Relaxed structures from a DFT study of interstitial Ti at the Lomer edge dislocation in Ge (Fd-3m)

They can include metastable forms and reference structures, such as a clean host or a free molecule. Learned potentials proposed many of the starting structures, and made any amorphous part.

The defect in the dipole's cell (Ge560Ti, net moment 0.4 μB), relaxed in r2SCAN:
561
Lattice="19.962 -20.1924 -2.0262 19.9653 20.1924 1.9898 0 0 16.0607" pbc="T T T"
Ge 30.491 -4.881 -0.104
Ge 34.832 -4.937 -0.062
Ge 37.593 -0.655 -0.061
Ge 20.085 -18.017 -0.027
Ge 22.179 -16.579 -0.026
Ge 18.228 -16.503 -0.021
Ge 20.499 -12.259 -0.024
Ge 24.499 -12.268 -0.023
Ge 16.59 -12.21 -0.024
Ge 12.656 -12.094 -0.022
Ge 14.661 -10.77 -0.02
Ge 18.561 -10.791 -0.022
Ge 22.5 -10.81 -0.023
Ge 26.559 -10.845 -0.02
Ge 8.64 -6.78 -0.012
Ge 12.63 -6.779 -0.017
Ge 16.501 -6.614 -0.019
Ge 20.366 -6.492 -0.024
Ge 24.386 -6.457 -0.028
Ge 28.458 -6.374 -0.018
Ge 32.631 -6.303 0.006
Ge 10.636 -5.48 -0.012
Ge 6.779 -5.271 -0.012
Ge 14.494 -5.27 -0.014
Ge 18.331 -5.054 -0.018
Ge 22.296 -5.028 -0.019
Ge 26.327 -4.944 -0.025
Ge 9.398 -1.315 -0.013
Ge 11.886 -1.316 -0.011
Ge 5.663 -0.818 -0.009
Ge 15.627 -0.817 -0.016
Ge 1.663 -0.732 -0.013
Ge 19.648 -0.737 -0.016
Ge 23.675 -0.676 -0.017
Ge 27.718 -0.556 -0.024
Ge 31.3 -2.233 0.638
Ge 33.449 -1.745 1.765
Ge 35.137 -3.485 1.932
Ge 37.266 -2.087 1.949
Ge 19.715 -19.428 1.979
Ge 18.386 -15.103 1.987
Ge 22.348 -15.148 1.984
Ge 20.415 -13.678 1.987
Ge 24.43 -13.731 1.986
Ge 16.525 -13.58 1.984
Ge 10.637 -9.435 1.992
Ge 14.654 -9.43 1.987
Ge 18.553 -9.398 1.987
Ge 22.491 -9.362 1.986
Ge 26.545 -9.353 1.996
Ge 30.593 -9.326 1.99
Ge 8.625 -8.111 1.996
Ge 12.65 -8.109 1.992
Ge 16.58 -7.982 1.99
Ge 20.476 -7.914 1.988
Ge 24.483 -7.911 1.99
Ge 28.544 -7.841 2.012
Ge 10.635 -4.179 1.995
Ge 6.875 -3.91 1.997
Ge 14.396 -3.91 1.994
Ge 18.115 -3.64 1.989
Ge 22.04 -3.603 1.99
Ge 26.009 -3.524 2
Ge 8.87 -2.601 1.995
Ge 12.403 -2.603 1.999
Ge 5.213 -2.216 1.998
Ge 16.06 -2.215 1.994
Ge 19.976 -2.148 1.994
Ge 23.916 -2.104 1.994
Ge 27.891 -2.014 2.003
Ge 8.286 1.977 2.001
Ge 13.003 1.977 1.997
Ge 4.13 2.122 2.002
Ge 17.165 2.119 1.995
Ge 21.184 2.162 1.994
Ge 25.125 2.234 2.004
Ge 36.144 2.288 1.969
Ge 28.855 2.574 1.958
Ge 32.399 2.6 1.956
Ge 10.643 3.251 2.001
Ge 6.318 3.506 2.001
Ge 14.973 3.503 1.999
Ge 19.084 3.606 1.997
Ge 23.064 3.652 2.002
Ge 26.845 3.883 1.977
Ge 34.403 3.91 1.961
Ge 30.617 4.164 1.966
Ge 8.618 7.838 2.004
Ge 12.665 7.841 2.003
Ge 16.745 7.928 1.998
Ge 20.755 7.922 1.991
Ge 24.662 7.97 1.983
Ge 28.593 8.096 1.977
Ge 10.638 9.349 2.004
Ge 14.68 9.356 2.001
Ge 18.748 9.376 1.991
Ge 22.691 9.393 1.984
Ge 26.589 9.418 1.981
Ge 30.608 9.42 1.974
Ge 24.735 13.577 1.98
Ge 16.83 13.748 1.978
Ge 20.866 13.699 1.982
Ge 22.906 15.136 1.981
Ge 18.935 15.167 1.978
Ge 29.903 -3.532 2.07
Ge 33.471 -0.516 3.918
Ge 20.067 -18.025 3.989
Ge 22.166 -16.583 3.989
Ge 18.195 -16.53 3.984
Ge 20.5 -12.255 3.992
Ge 24.498 -12.268 3.996
Ge 16.588 -12.209 3.991
Ge 12.653 -12.094 3.993
Ge 14.659 -10.77 3.995
Ge 18.559 -10.79 3.995
Ge 22.502 -10.808 3.996
Ge 26.558 -10.847 4.006
Ge 8.639 -6.78 4.005
Ge 12.629 -6.779 4
Ge 16.501 -6.613 3.999
Ge 20.367 -6.491 3.998
Ge 24.383 -6.46 4.009
Ge 28.479 -6.354 4.046
Ge 32.636 -6.275 3.973
Ge 10.634 -5.48 4.003
Ge 6.777 -5.271 4.004
Ge 14.493 -5.27 4.003
Ge 18.331 -5.054 3.998
Ge 22.297 -5.028 4
Ge 26.333 -4.96 4.011
Ge 34.82 -4.917 3.956
Ge 9.393 -1.315 4.004
Ge 11.882 -1.314 4.006
Ge 5.649 -0.819 4.008
Ge 15.629 -0.818 4.003
Ge 1.632 -0.737 4.007
Ge 19.652 -0.739 4.004
Ge 23.68 -0.684 4.007
Ge 37.536 -0.675 3.967
Ge 27.77 -0.563 4.015
Ge 7.872 0.56 4.008
Ge 13.408 0.56 4.005
Ge 3.78 0.703 4.008
Ge 17.505 0.701 4.005
Ge 21.54 0.757 4.006
Ge 25.567 0.83 4.009
Ge 35.675 0.86 3.957
Ge 29.366 1.271 3.958
Ge 31.873 1.299 3.954
Ge 10.644 4.787 4.01
Ge 6.444 4.967 4.01
Ge 14.845 4.966 4.007
Ge 18.906 5.04 4.004
Ge 22.882 5.063 4.006
Ge 26.75 5.25 3.983
Ge 34.479 5.268 3.971
Ge 30.612 5.464 3.975
Ge 8.594 6.321 4.012
Ge 12.691 6.322 4.01
Ge 16.818 6.461 4.007
Ge 20.848 6.498 4.003
Ge 24.737 6.597 3.99
Ge 28.614 6.763 3.984
Ge 32.608 6.767 3.976
Ge 18.749 10.83 3.997
Ge 22.69 10.788 3.992
Ge 26.586 10.759 3.988
Ge 14.684 10.856 4.013
Ge 24.663 12.207 3.988
Ge 16.752 12.286 3.992
Ge 20.765 12.273 3.991
Ge 12.668 12.363 4.017
Ge 19.182 16.601 3.983
Ge 23.117 16.552 3.99
Ge 21.261 18.051 3.984
Ge 30.494 -4.83 4.087
Ge 32.997 -1.95 5.933
Ge 19.696 -19.435 5.993
Ge 22.344 -15.15 5.997
Ge 18.377 -15.11 5.985
Ge 20.41 -13.682 5.994
Ge 24.428 -13.733 6.002
Ge 16.52 -13.582 5.996
Ge 10.636 -9.436 6.008
Ge 14.652 -9.43 6.003
Ge 18.552 -9.398 6.003
Ge 22.491 -9.362 6.005
Ge 26.545 -9.356 6.024
Ge 30.599 -9.316 6.005
Ge 8.624 -8.112 6.012
Ge 12.649 -8.11 6.008
Ge 16.579 -7.983 6.006
Ge 20.476 -7.916 6.006
Ge 24.483 -7.917 6.015
Ge 28.543 -7.846 6.044
Ge 10.637 -4.178 6.011
Ge 6.866 -3.909 6.012
Ge 14.408 -3.908 6.01
Ge 18.152 -3.637 6.005
Ge 22.131 -3.593 6.008
Ge 26.237 -3.492 6.015
Ge 34.962 -3.48 5.978
Ge 30.587 -3.221 6.035
Ge 8.866 -2.602 6.011
Ge 12.408 -2.603 6.013
Ge 5.195 -2.218 6.014
Ge 16.081 -2.216 6.01
Ge 20.029 -2.148 6.011
Ge 24.045 -2.102 6.013
Ge 37.163 -2.096 5.972
Ge 28.207 -1.966 6.026
Ge 8.28 1.976 6.017
Ge 13.003 1.976 6.013
Ge 4.12 2.12 6.017
Ge 17.166 2.118 6.012
Ge 21.185 2.161 6.012
Ge 25.139 2.221 6.016
Ge 36.094 2.243 5.968
Ge 28.84 2.568 5.974
Ge 32.387 2.583 5.973
Ge 10.641 3.25 6.016
Ge 6.312 3.504 6.017
Ge 14.973 3.503 6.015
Ge 19.085 3.606 6.013
Ge 23.07 3.644 6.013
Ge 26.841 3.886 5.99
Ge 34.387 3.901 5.975
Ge 30.609 4.153 5.977
Ge 8.618 7.838 6.022
Ge 12.665 7.842 6.018
Ge 16.746 7.928 6.015
Ge 20.753 7.925 6.007
Ge 24.663 7.97 5.998
Ge 28.592 8.094 5.991
Ge 10.638 9.35 6.024
Ge 14.681 9.356 6.019
Ge 18.747 9.378 6.006
Ge 22.691 9.392 5.999
Ge 26.589 9.417 5.996
Ge 30.606 9.421 5.99
Ge 24.733 13.577 5.997
Ge 20.861 13.701 6
Ge 16.823 13.759 5.995
Ge 22.902 15.135 5.996
Ge 18.929 15.171 5.992
Ge 20.067 -18.025 7.997
Ge 22.166 -16.585 8
Ge 18.202 -16.522 7.984
Ge 20.502 -12.252 7.998
Ge 24.498 -12.271 8.013
Ge 16.586 -12.21 8.003
Ge 12.65 -12.098 8.007
Ge 26.558 -10.851 8.025
Ge 14.656 -10.773 8.009
Ge 18.558 -10.792 8.008
Ge 22.503 -10.808 8.009
Ge 8.641 -6.78 8.019
Ge 12.633 -6.778 8.014
Ge 16.51 -6.611 8.013
Ge 20.385 -6.486 8.011
Ge 24.42 -6.444 8.018
Ge 28.553 -6.293 8.033
Ge 32.658 -6.285 8.018
Ge 10.637 -5.48 8.018
Ge 6.777 -5.271 8.019
Ge 14.5 -5.27 8.017
Ge 18.345 -5.055 8.014
Ge 22.325 -5.027 8.017
Ge 26.389 -4.946 8.028
Ge 34.821 -4.938 7.994
Ge 9.393 -1.314 8.018
Ge 11.884 -1.314 8.021
Ge 5.642 -0.821 8.022
Ge 15.636 -0.819 8.017
Ge 1.617 -0.74 8.02
Ge 19.667 -0.741 8.018
Ge 23.711 -0.687 8.022
Ge 37.508 -0.682 7.983
Ge 27.821 -0.557 8.04
Ge 33.402 -0.55 7.964
Ge 7.868 0.558 8.023
Ge 13.412 0.558 8.02
Ge 3.771 0.7 8.023
Ge 17.513 0.699 8.019
Ge 21.556 0.752 8.019
Ge 25.594 0.825 8.024
Ge 35.636 0.838 7.966
Ge 29.367 1.302 7.998
Ge 31.864 1.311 7.992
Ge 10.644 4.787 8.024
Ge 6.442 4.967 8.025
Ge 14.845 4.966 8.022
Ge 18.906 5.039 8.019
Ge 22.884 5.061 8.016
Ge 26.748 5.248 8.001
Ge 34.474 5.264 7.983
Ge 30.607 5.458 7.987
Ge 8.594 6.32 8.028
Ge 12.691 6.322 8.025
Ge 16.819 6.46 8.021
Ge 20.849 6.497 8.015
Ge 24.738 6.596 8.005
Ge 28.612 6.76 7.997
Ge 32.603 6.763 7.987
Ge 18.746 10.832 8.011
Ge 22.69 10.787 8.007
Ge 26.586 10.757 8.004
Ge 14.674 10.872 8.019
Ge 24.662 12.205 8.004
Ge 16.749 12.292 8.007
Ge 20.764 12.272 8.007
Ge 12.66 12.403 8.022
Ge 19.112 16.601 8.003
Ge 23.088 16.552 8.005
Ge 21.216 18.045 8.002
Ge 30.609 -4.743 8.067
Ge 19.716 -19.429 10.006
Ge 22.346 -15.152 10.008
Ge 18.396 -15.088 9.979
Ge 20.421 -13.671 9.998
Ge 24.427 -13.74 10.012
Ge 16.523 -13.579 10.01
Ge 10.638 -9.436 10.022
Ge 14.656 -9.43 10.015
Ge 18.558 -9.397 10.015
Ge 22.501 -9.358 10.017
Ge 26.569 -9.333 10.023
Ge 30.609 -9.313 10.023
Ge 8.626 -8.112 10.026
Ge 12.652 -8.11 10.022
Ge 16.583 -7.984 10.019
Ge 20.484 -7.915 10.018
Ge 24.498 -7.908 10.025
Ge 28.577 -7.808 10.043
Ge 10.639 -4.178 10.026
Ge 6.868 -3.909 10.027
Ge 14.411 -3.908 10.024
Ge 18.157 -3.637 10.02
Ge 22.142 -3.591 10.023
Ge 26.264 -3.486 10.037
Ge 34.962 -3.481 10.006
Ge 8.867 -2.602 10.026
Ge 12.411 -2.603 10.028
Ge 5.196 -2.218 10.03
Ge 16.085 -2.217 10.024
Ge 20.036 -2.149 10.025
Ge 24.061 -2.105 10.031
Ge 37.162 -2.099 9.992
Ge 33.002 -1.945 9.998
Ge 8.282 1.976 10.03
Ge 13.005 1.976 10.027
Ge 4.12 2.119 10.029
Ge 17.169 2.117 10.025
Ge 21.189 2.16 10.024
Ge 25.139 2.226 10.024
Ge 36.104 2.256 9.956
Ge 28.846 2.583 10.014
Ge 32.388 2.598 10.003
Ge 10.643 3.249 10.03
Ge 6.313 3.503 10.03
Ge 14.975 3.502 10.029
Ge 19.088 3.604 10.027
Ge 23.072 3.645 10.022
Ge 26.842 3.891 10.014
Ge 34.391 3.906 9.991
Ge 30.611 4.167 10.002
Ge 8.622 7.841 10.036
Ge 12.667 7.843 10.032
Ge 16.743 7.932 10.025
Ge 20.754 7.924 10.02
Ge 24.664 7.966 10.015
Ge 28.592 8.09 10.007
Ge 10.644 9.356 10.04
Ge 14.679 9.363 10.027
Ge 18.747 9.379 10.02
Ge 22.693 9.39 10.015
Ge 26.589 9.414 10.011
Ge 30.604 9.418 10.004
Ge 24.732 13.578 10.011
Ge 20.86 13.702 10.015
Ge 16.828 13.753 10.018
Ge 22.899 15.134 10.012
Ge 18.923 15.167 10.013
Ge 30.621 -3.25 10.128
Ge 28.236 -1.961 10.06
Ge 20.088 -18.015 12.01
Ge 22.181 -16.58 12.016
Ge 18.251 -16.477 11.982
Ge 20.498 -12.26 12.016
Ge 24.497 -12.273 12.015
Ge 16.59 -12.21 12.018
Ge 12.655 -12.094 12.023
Ge 26.557 -10.853 12.016
Ge 14.66 -10.77 12.023
Ge 18.561 -10.792 12.021
Ge 22.5 -10.814 12.019
Ge 8.642 -6.78 12.033
Ge 12.634 -6.779 12.029
Ge 16.51 -6.613 12.026
Ge 20.386 -6.487 12.025
Ge 24.426 -6.438 12.031
Ge 28.578 -6.284 12.046
Ge 32.646 -6.284 12.03
Ge 10.638 -5.48 12.034
Ge 6.78 -5.271 12.034
Ge 14.5 -5.27 12.031
Ge 18.345 -5.055 12.028
Ge 22.325 -5.027 12.032
Ge 34.825 -4.935 12.023
Ge 9.396 -1.314 12.033
Ge 11.886 -1.315 12.035
Ge 5.65 -0.819 12.036
Ge 15.635 -0.819 12.03
Ge 1.632 -0.736 12.033
Ge 19.664 -0.74 12.03
Ge 23.703 -0.682 12.033
Ge 37.536 -0.672 11.992
Ge 33.517 -0.502 11.976
Ge 7.873 0.559 12.037
Ge 13.412 0.558 12.034
Ge 3.781 0.702 12.036
Ge 17.511 0.699 12.033
Ge 21.552 0.753 12.032
Ge 25.58 0.84 12.031
Ge 35.695 0.883 11.958
Ge 29.373 1.278 12.017
Ge 31.887 1.295 12.008
Ge 10.646 4.786 12.037
Ge 6.446 4.966 12.037
Ge 14.845 4.967 12.035
Ge 18.905 5.041 12.032
Ge 22.884 5.059 12.03
Ge 26.75 5.244 12.027
Ge 34.476 5.27 11.998
Ge 30.607 5.462 12.014
Ge 8.598 6.32 12.04
Ge 12.693 6.322 12.038
Ge 16.817 6.463 12.033
Ge 20.85 6.495 12.028
Ge 24.739 6.594 12.026
Ge 28.611 6.761 12.017
Ge 32.604 6.766 12.006
Ge 18.75 10.83 12.028
Ge 22.691 10.787 12.021
Ge 26.587 10.757 12.017
Ge 14.683 10.864 12.037
Ge 24.664 12.205 12.018
Ge 16.754 12.287 12.029
Ge 20.766 12.272 12.022
Ge 19.113 16.602 12.021
Ge 23.089 16.553 12.02
Ge 21.217 18.045 12.018
Ge 26.398 -4.942 12.052
Ge 27.773 -0.548 12.066
Ge 12.678 12.385 12.053
Ge 30.621 -4.745 12.24
Ge 36.179 2.326 13.927
Ge 19.755 -19.422 14.021
Ge 18.388 -15.103 14.02
Ge 22.35 -15.148 14.026
Ge 20.416 -13.678 14.026
Ge 24.432 -13.731 14.028
Ge 16.528 -13.577 14.027
Ge 10.638 -9.436 14.037
Ge 14.655 -9.431 14.031
Ge 18.553 -9.4 14.03
Ge 22.489 -9.366 14.026
Ge 26.543 -9.36 14.021
Ge 30.6 -9.318 14.035
Ge 8.626 -8.112 14.041
Ge 12.651 -8.11 14.037
Ge 16.58 -7.984 14.034
Ge 20.476 -7.918 14.031
Ge 24.481 -7.92 14.028
Ge 28.539 -7.85 14.019
Ge 10.641 -4.178 14.041
Ge 6.874 -3.909 14.041
Ge 14.409 -3.909 14.038
Ge 18.147 -3.637 14.034
Ge 22.117 -3.59 14.036
Ge 26.215 -3.45 14.041
Ge 35.044 -3.442 14.009
Ge 8.872 -2.602 14.04
Ge 12.412 -2.603 14.043
Ge 5.209 -2.216 14.045
Ge 16.079 -2.216 14.039
Ge 20.02 -2.147 14.039
Ge 24.025 -2.102 14.042
Ge 37.226 -2.091 14.005
Ge 33.162 -1.85 14.008
Ge 8.288 1.977 14.044
Ge 13.005 1.977 14.041
Ge 4.134 2.123 14.043
Ge 17.166 2.119 14.039
Ge 21.185 2.163 14.037
Ge 25.133 2.225 14.045
Ge 28.86 2.555 14.038
Ge 32.396 2.598 14.014
Ge 10.645 3.251 14.044
Ge 6.321 3.505 14.044
Ge 14.974 3.503 14.043
Ge 19.084 3.607 14.04
Ge 23.071 3.646 14.039
Ge 26.853 3.874 14.035
Ge 34.402 3.908 14.004
Ge 30.613 4.159 14.024
Ge 8.621 7.839 14.048
Ge 12.666 7.841 14.046
Ge 16.744 7.929 14.042
Ge 20.756 7.921 14.035
Ge 24.663 7.97 14.029
Ge 28.592 8.095 14.022
Ge 14.679 9.359 14.046
Ge 18.75 9.374 14.035
Ge 22.691 9.392 14.029
Ge 26.588 9.417 14.026
Ge 30.607 9.42 14.02
Ge 24.736 13.577 14.025
Ge 20.865 13.701 14.029
Ge 16.83 13.756 14.036
Ge 22.904 15.134 14.028
Ge 18.931 15.167 14.03
Ge 28.194 -1.959 14.066
Ge 10.643 9.352 14.053
Ti 30.713 -2.944 14.223
Ge 33.787 -0.329 15.874
Ge 13.408 0.56 16.049
Ge 17.503 0.701 16.047
Ge 21.536 0.756 16.045
Ge 35.855 1.011 15.95
Ge 29.388 1.229 16.043
Ge 31.934 1.269 16.021
Ge 18.905 5.04 16.048
Ge 22.885 5.06 16.046
Ge 26.749 5.249 16.033
Ge 34.484 5.269 16.013
Ge 30.612 5.471 16.023
Ge 20.85 6.496 16.046
Ge 24.737 6.597 16.037
Ge 28.612 6.764 16.031
Ge 32.611 6.768 16.021
Ge 18.753 10.825 16.041
Ge 22.692 10.788 16.036
Ge 26.587 10.758 16.033
Ge 24.664 12.206 16.033
Ge 16.757 12.279 16.038
Ge 20.767 12.271 16.036
Ge 19.155 16.604 16.035
Ge 23.108 16.553 16.035
Ge 21.247 18.049 16.032
Ge 7.881 0.561 16.052
Ge 3.8 0.706 16.052
Ge 25.555 0.847 16.069
Ge 10.645 4.787 16.053
Ge 6.446 4.967 16.053
Ge 14.845 4.966 16.051
Ge 8.595 6.321 16.055
Ge 12.692 6.322 16.054
Ge 16.818 6.461 16.05
Ge 14.679 10.863 16.056
Ge 12.67 12.386 16.064
